Computed values

(101) surface of α-cristobalite SiO2 with a single-silanol density of 4.9 nm⁻², C atom (in C12H31AlN3; bonded to 2 H, N and C; C-N 1.45 Å, C-C 1.53 Å; one of 4 alike) of reacted Al(NEt2)3 (turned into C12H31AlN3 (with H from the slab, on O)), coverage 0.61 per nm²; HSE06 ΔSCF on r2SCAN+rVV10 geometries (remark: not checked against measurements; other products may be lower); core-level C 1s binding-energy shift (relative to C bonded to 2 H, N and C in gaseous Al(NEt2)3) 0.08 eV
hexagonal GaN, Ca–S defect pair (Ca(Ga)–S(N)), charge +1, spin 1/2, about Cs symmetry, nucleus: S with 3 Ga at 2.23 to 2.24 Å and 1 Ca at 2.53 Å, part of the defect, 3.55 Å from the atom with the most spin; HSE06; e²Qq/h of ³³S 10.8 MHz; asymmetry parameter of the electric-field-gradient (EFG) tensor 0.13; spin density integrated over the atom's Voronoi cell 0.004 electrons; p-orbital spin population in the atom's PAW sphere 0.003 electrons
α-Al2O3, Si–Zr defect pair (Si(Al)–Zr(Al)), charge -1, spin 1/2, about C1 symmetry, nucleus: Al with 6 O at 1.73 to 2.03 Å, 2.89 Å from the atom with the most spin; DD-PBE0 on HSE06 geometries (remark: this charge is never the stable one; the isotropic part lacks core polarization); ²⁷Al Fermi contact coupling A_iso 25.3 MHz; b(²⁷Al) = (A_∥ − A_iso)/2 0.78 MHz
(NH2 + H)/Si(100)-(2×1) (one pair per dimer, all NH2 on one side of the row), F atom (bonded to Si of the surface; one of 3 alike) of reacted ClF3 (split into Cl (on Si) and 3 × F (on Si)), coverage 0.85 per nm²; PBEsol ΔSCF on r2SCAN+rVV10 geometries (remark: not checked against measurements; other products may be lower); F 1s chemical shift referenced to gas-phase ClF3, mean of 3 F bonded to Cl -3.91 eV
amorphous indium gallium zinc oxide with an atomic ratio of In:Ga:Zn = 1:1:4, O atom (bonded to 2 In and 2 Zn; 2.92 Å from the defect) at interstitial H (charge -1; as H on metal; nearest metals Zn at 1.6 Å, Zn at 1.7 Å, Ga at 3.0 Å, Ga at 3.1 Å and Zn at 3.6 Å); HSE06 on r2SCAN geometries (remark: such values missed their lab check; a learned potential made the glass; usually not the lowest form at this charge); nuclear quadrupole coupling constant C_Q of ¹⁷O -2.02 MHz
gaseous CClBr2I, name: dibromochloroiodomethane; binary-encounter-Bethe (BEB) theory on G0W0 levels//ωB97X-D3(BJ) (remark: not checked against measurements); total electron-impact ionization cross section at 70 eV 19.0 Å²; total electron-impact ionization cross section at 100 eV 17.7 Å²; total electron-impact ionization cross section at 200 eV 13.2 Å²; total electron-impact ionization cross section at 500 eV 7.38 Å²; total electron-impact ionization cross section at 1000 eV 4.38 Å²
amorphous Al2SiO5, reaction Al-O + HBr → Al-Br + H-O of one molecule with one Al-O bond, at one 1.92 Å bond picked for a low transition state and for a low product, with the attacked Al bonded to 5 O, and the leaving O to 3 Al at angles of 124° and 127° to the bond; r2SCAN on r2SCAN+rVV10 geometries (remark: not checked against measurements; a learned potential made the glass; the search is unsure in glasses with a metal); pre-reactive complex energy relative to the separated reactants (free molecule and empty glass) -0.24 eV
a-Ga-Zn-O (cation ratio Ga:Zn = 2:1), Zn atom (bonded to 4 O; 3.22 Å from the defect) at an O vacancy holding one H (charge -1; as H on metal; the missing O was bonded to 3 Ga; nearest metals Ga at 1.6 Å, Ga at 1.7 Å, Ga at 2.2 Å, Zn at 3.3 Å and Ga at 3.5 Å); r2SCAN (remark: such values missed their lab check; a learned potential made the glass; metals trap two of the electrons); QCC C_Q for Zn-67 11.4 MHz; EFG tensor asymmetry 0.43
reaction HCOOH* + Cl* → HCOO* + HCl* on Mo(321) precovered with 7.2 Cl per nm², 1.11 nm² cell; r2SCAN+rVV10//rev-vdW-DF2 (remark: the same calculation in rev-vdW-DF2 missed its lab check on clean surfaces' barriers; the barrier may be too high, as the path starts above the reactants' lowest state; the layer rearranges into a higher form than its reference, and a lower one may exist; it binds differently on the clean surface); ΔΔE_TS (covered − clean, each vs. gas phase) 1.82 eV
bare (001) surface of C54-TiSi2, intact adsorbed Sn(NMe2)4, coverage 0.64 per nm²; r2SCAN on r2SCAN+rVV10 geometries (remark: the thin slab distorts; the surface is metastable, as it has a lower form; partly dissociated, with a bond stretched by over 18%; at best metastable, as a reacted form is lower); work function with the adsorbate present 3.56 eV
interstitial H near the interface of SiO2 on 4H-SiC(1-100), 5.6 Å into the 4H-SiC from interface 2, bonded to 1 C at charge +1, bonded to 4 Si at charge -1; HSE06 (remark: one site in one model; this method missed its lab check); effective correlation energy U_eff at charge state 0 -1.22 eV
(110) face of bare niobium, ordered monolayer of the carboxylic acid C5H10O2 (R-COOH → RCOO* + ½ H2, R = butyl), 4.34 molecules per nm², 1 per cell; BEEF-vdW on rev-vdW-DF2 geometries (remark: not checked against measurements); bare-substrate work function 4.68 eV